1. SnSi5C6 (space group Cm), -1.2% biaxial strain in the (001) plane: PBEsol longest Si–X distance (X = first-shell neighbor) 1.942 Å, strain component in the direction normal to (001) 0.812 %